Computed values

According to scalar-relativistic r2SCAN, an isolated neutral Mg–Cr atom pair (head-on approach along the lowest potential curve found, at the stated c.m. energy) (remark: not checked against measurements) has a distance of closest approach (at 1 eV) of 2.088 Å, a distance of closest approach (at 3 eV) of 1.840 Å, a distance of closest approach (at 10 eV) of 1.487 Å, a distance of closest approach (at 30 eV) of 1.182 Å, a distance of closest approach (at 100 eV) of 0.897 Å and a distance of closest approach (at 300 eV) of 0.634 Å.

According to optB88-vdW//rev-vdW-DF2, the reaction Mo((CH3)3CN)* → Mo* + (CH3)3CN* on Mo(321) (remark: the same calculation in rev-vdW-DF2 missed its lab check) has an activation barrier from the adsorbed reactant of 0.61 eV.

According to r2SCAN+rVV10, the originally adsorbate-free (111) facet of bixbyite In2O3 after an uptake of 10.1 HBr per nm² (simulation cell with a 1.78 nm² cross-section parallel to the surface) (remark: a rebuilt layer, which a real surface needn't reach; from a provisional projection) has a mean ICOHP of the intact back bonds to O before the modification (surface In bonded to 1 Br of the added atoms) of -3.78 eV and a mean ICOHP of the intact back bonds to O after the modification (surface In bonded to 1 Br of the added atoms) of -3.43 eV.

According to r2SCAN, a suspended (010)-oriented film, 0.91 nm in thickness, of titanium monosilicide (TiSi) (Pnma, orthorhombic) (5 monolayers) (remark: not checked against measurements) has an excess energy over the bulk crystal (0 K) of 0.406 eV/atom and an excess energy per nominal surface area (0 K) of 2.00 J/m².

At the transition-state theory on optB88-vdW//r2SCAN+rVV10 level, the reaction O-H* + TaCl5 → O-TaCl4* + HCl on amorphous SiO2 with 4.1 OH per 100 Å² of surface (lateral cell area 1.45 nm², under 10 Pa of gas) (remark: not checked against measurements; one patch of a glass that a learned potential made; the slab has a lower form) shows a log10 of the rate constant of desorption of the gaseous product in s⁻¹ (250 °C) of 13.0.

According to PW6B95-D3(BJ)//ωB97X-D3(BJ), the product complex of the gas-phase protolysis Ir(MeCp)(cod) + HI → Ir(cod)I + MeCpH (singlet; MeCpH: 1-methylcyclopentadiene, cod: 1,5-cyclooctadiene) (remark: not checked against measurements) has an enthalpy at 298 K relative to the separated reactants of -52.8 kJ/mol.

According to PBEsol, a rutile cell of 16 TiO2 formula units with substitution of 1 Ba for Ti and 2 F for O (most stable configuration found, fully relaxed cell, P1 symmetry, parent rutile axes a ≤ b, monodomain response at 0 K and fixed strain) (remark: the same calculation in r2SCAN+rVV10 missed its lab check; the rutile cell is partly reconstructed; the rutile cell can't hold a distortion that may lower it; the cell is polar, so this may be a frozen ferroelectric's response; undoped rutile TiO2 comes out much too soft) has a mean static permittivity of 112, a static permittivity along a of 82.9, a static permittivity along b of 67.3 and a static permittivity along c of 186.

According to LAK on r2SCAN geometries, an O atom (bonded to 2 Ga and 1 Zn; 2.84 Å from the defect) at interstitial H (charge -1; as a hydroxyl; nearest metals Ga at 2.3 Å, Ga at 2.5 Å, Ga at 2.6 Å, Zn at 3.1 Å and Zn at 3.1 Å) in Ga-Zn-O in the amorphous phase (Ga:Zn at. ratio 1:2) (remark: such values missed their lab check; a learned potential made the glass; metals trap two of the electrons, and in HSE06 such forms are almost never as stable as charge +1; the sign means little, as η is near 1) has a quadrupole coupling C_Q of ¹⁷O of 3.91 MHz.

According to HSE06 on r2SCAN geometries, an O atom (bonded to 2 In and 2 Zn; 3.98 Å from the defect) at interstitial H (charge -1; as a hydroxyl; nearest metals In at 2.5 Å, In at 2.7 Å, Zn at 2.8 Å, Zn at 2.8 Å and In at 2.9 Å) in a-InGaZnO (In:Ga:Zn = 2:1:1) (remark: such values missed their lab check; a learned potential made the glass; the structure isn't a minimum in HSE06; metals trap two of the electrons, and in HSE06 such forms are almost never as stable as charge +1; includes a lasting rearrangement of the glass) has a quadrupole coupling C_Q of ¹⁷O of 1.66 MHz.

At the RPBE on r2SCAN geometries level, interstitial Rh in amorphous Ru80P20 (largest-void insertion with ionic relaxation, mean of the per-site values) (remark: the same calculation in r2SCAN missed its lab check; a learned potential made the glass; some hops don't start from their lowest state; other atoms move most in some hops; some hops end in hardly any well; single hops understate the barrier to diffusion) shows a barrier of the easiest single hop of 0.98 eV.

At the ωB97M-V//r2SCAN+rVV10 level, the reaction RuCpEt(CO)2 → RuC9H10O2* (in which the surface's Si-N bond parts; RuCpEt(CO)2 = dicarbonyl(cyclopentadienyl)(ethyl)ruthenium) at a full inhibitor layer of acetic acid (bound by AcOH + NH2* → C2H3O2* + NH3; 4.3 per nm²), less one molecule per cell, on amorphous Si3N4 film surface with NH2 and NH site densities of 4.3 and 4.3 nm⁻², respectively (cell footprint 1.16 nm²) (remark: not checked against measurements; its edge-sharing tetrahedra may be unusually reactive; one patch of a glass that a learned potential made; the slab has a lower form) shows a transition-state energy (relative to the separated reactants) of 0.57 eV, an activation barrier (from the adsorbed state) of 1.50 eV, a shift of the transition-state energy by the inhibitor (inhibited less uninhibited surface, each at its best site) of 0.13 eV and a reaction energy (from the separated reactants to the adsorbed products) of -0.87 eV.

At the B2GP-PLYP-D3(BJ)//ωB97X-D3(BJ) level, dissociative electron ionisation of an isolated PO2H molecule giving neutral P(O)H, O⁺ and 2 outgoing electrons (remark: not checked against measurements) shows a thermochemical threshold energy at 0 K of 19.42 eV.

According to r2SCAN+rVV10, Na at the W position in 2H-tungsten diselenide has a distance from the Na atom to its nearest neighbour, Se (charge 0) of 2.65 Å and a displacement of the Na atom from the lattice site (charge 0) of 0.05 Å.

At the ωB97M-V/SMD//B3LYP-D4 with no outer waters level, [IrCl(H2O)5]²⁺ in aqueous solution (octahedral, spin multiplicity 1) (remark: a structure keeps a stray imaginary mode) shows a Wiberg bond order from Ir to Cl of 0.58, a lowest Wiberg bond order from Ir to water of 0.30 and a highest Wiberg bond order from Ir to water of 0.39.

At the ωB97M-V//ωB97X-D3(BJ) level, the gas-phase dissociative ionization e⁻ + MoCp2Br → MoCpBr + Cp⁺ + 2 e⁻ (remark: not checked against measurements) shows a thermochemical threshold energy at 0 K of 12.01 eV.

At the ωB97X-D3(BJ) level, gaseous TaCl5(OH2)⁺ (doublet, cation of: aquapentachlorotantalum) shows a Hirshfeld charge on the Ta atom of 0.60 e, a least positive Hirshfeld charge on one Cl atom of -0.02 e, a most positive Hirshfeld charge on one Cl atom of 0.07 e, a Hirshfeld charge on the aqua ligand of 0.29 e, a Hirshfeld spin population on the Ta atom of 0.01 and a lowest Hirshfeld spin population on one Cl atom of 0.00.

At the PBE0-D3(BJ)/SMD//B3LYP-D4 with no outer waters level, the aqueous ligand exchange reaction [MoO4]²⁻ + C6H8O7 → [MoO2(C6H5O7)(OH)]²⁻ + H2O (ligand, in any protonation state: citrate) (remark: not checked against measurements, and ωB97M-V/SMD's mean absolute error on binding constants is 8.1 log units) shows a log10 of the equilibrium constant at 25 °C of 14.2.

According to r2SCAN+rVV10, a C dangling bond (backed by three C) near the interface of SiO2 on diamond(111) (0.7 Å into the diamond from interface 1, total charge 0, reaction: C• + H2 → C-H + H) (remark: one path at one site in one model; not checked against measurements) has a forward barrier of 0.58 eV, a reverse barrier of 0.46 eV and a reaction energy (final less initial state) of 0.11 eV.

According to RPBE ΔSCF on r2SCAN+rVV10 geometries, a Bi atom (bonded to 3 C) of gaseous triphenylbismuth (BiPh3) (free molecule) (remark: its lab check passed, but lacked some of these elements; its calibration, in a metal, may not carry over) has a core-level Bi 4f7/2 binding energy (from the vacuum level, calibrated to one measured line) of 163.06 eV.

At the HSE06 level, V_O near the a-HfO2/a-InGaZnO4 interface (within a-InGaZnO4, 4.0 Å beyond interface 1, first shell of 3 Ga) (remark: one site in one model; one charge is only metastable; the glass itself may hold the carrier; includes a wider rearrangement of the stack; not converged with the cell's size; a lower structure may be missing; this method missed its lab check; includes rebonding) shows a mass-weighted displacement ΔQ between the charge states (+2/0) of 19.4 amu^½ Å.

According to r2SCAN+rVV10, a free-standing (001) film of 7 cation layers cut from monoclinic (P21/c) HfO2 (bare) (remark: this method missed its lab check) has a change from the bulk in the spacing between cation layers 1 and 2 (counted from the surface, mean of both faces) of 1.6 %, a change from the bulk in the spacing between cation layers 2 and 3 (counted from the surface, mean of both faces) of 1.2 % and a change from the bulk in the spacing between cation layers 3 and 4 (counted from the surface, mean of both faces) of 0.8 %.

At the harmonic transition-state theory on RPBE//rev-vdW-DF2 level, the elementary step Al(N(CH3)2)F* → F* + Al(N(CH3)2)* on the Al/Co termination of CoAl(110) shows a log10 of the forward rate constant in s⁻¹ (200 °C) of 5.6, a log10 of the forward rate constant in s⁻¹ (300 °C) of 7.1, a log10 of the forward rate constant in s⁻¹ (400 °C) of 8.1 and a log10 of the backward rate constant in s⁻¹ (300 °C, per site at unit coverages) of 11.8.

According to ωB97M-V//PBE0-D3(BJ), the gas-phase reaction Te(tBu)2 + NH3 → Te(tBu)(NH2) + isobutane (remark: not checked against measurements; the barrier from the reactants' complex may be much higher) has an activation enthalpy at 298 K (one step, from separated reactants) of 241.6 kJ/mol, a Gibbs energy of activation at 298 K and 1 bar (one step, from separated reactants) of 284 kJ/mol, a Gibbs energy of activation at 500 K and 1 bar (one step, from separated reactants) of 314 kJ/mol and a Gibbs energy of activation at 700 K and 1 bar (one step, from separated reactants) of 344 kJ/mol.

At the LC-ωPBE-D3(BJ)/SMD//B3LYP-D4 level, the aqueous cleavage of the Si-C bond of Si(CH2SiH3)2(OH)-CH2SiH3 (a cluster model of SiC or SiCO) by acid hydrolysis with H3O⁺ (3 further explicit waters, etchant at 1 mol/L, dissociative path) (remark: this method missed its lab check; probably too high, as the hydronium must stay beside the bond) shows a Gibbs energy barrier at 25 °C (largest rise from the reactants or any minimum reached first) of 158.2 kJ/mol and a log10 of the Eyring rate per bond in s⁻¹ (25 °C, 1 mol/L of etchant) of -14.9.